Crystal; Space group; System; Method; Result
Zr4SiC2; #63; -; HISS; density of states within about 0.4 eV of the Fermi level 0.339 states/eV per atom
strontium molybdenum aluminum oxide (Sr2MoAlO6); #225; -; TM; "density of states within about 0.4 eV of the Fermi level 0.307 states/eV per atom; spin polarisation near the Fermi level 78.43 %; largest spin moment on one atom 0.829 μB"
intermetallic HfPd3Ga2; #164; Li replacing Pd (Li_Pd) (next to 7 Ga, 1 Hf and 6 Pd), substituted fraction x = 1/18; GGA-PBEsol; density of states within about 0.4 eV of the Fermi level 0.448 states/eV per atom
niobium copper silicide (Nb2Cu3Si); #194; -; GGA-PBEsol; density of states within about 0.4 eV of the Fermi level 0.977 states/eV per atom
intermetallic TaNbW6; #123; -; r2SCAN+SOC; density of states within about 0.4 eV of the Fermi level 0.377 states/eV per atom
Ta3W5C3N5; #6; -; HSE; density of states within about 0.4 eV of the Fermi level 0.334 states/eV per atom
tantalum ruthenium silicide (TaRu3Si2); #123; neutral C interstitial (C_i), supercell of 24 atoms; r²SCAN; density of states within about 0.4 eV of the Fermi level 0.330 states/eV per atom
hafnium zirconium carbide (Hf3ZrC2); #166; -; GGA-PBEsol; density of states within about 0.4 eV of the Fermi level 0.522 states/eV per atom
calcium bismuth sulfide (Ca2BiS); #166; O replacing S (O_S), substituted fraction x = 1/7; r²SCAN; density of states within about 0.4 eV of the Fermi level 0.176 states/eV per atom
intermetallic Ti2MoAl5; #123; -; HISS; density of states within about 0.4 eV of the Fermi level 0.312 states/eV per atom
Cr3Si-type Ta3Pt; -; neutral missing Ta atom (V_Ta), supercell of 32 atoms; r2SCAN+D3(BJ)-ATM; density of states within about 0.4 eV of the Fermi level 0.785 states/eV per atom
rhombohedral Y2Fe17; #166; neutral missing Y atom (V_Y), supercell of 38 atoms; GGA-PBEsol; "density of states within about 0.4 eV of the Fermi level 1.303 states/eV per atom; spin polarisation near the Fermi level 1.33 %; net spin moment of the cell 64.28 μB; largest spin moment on one atom 2.542 μB"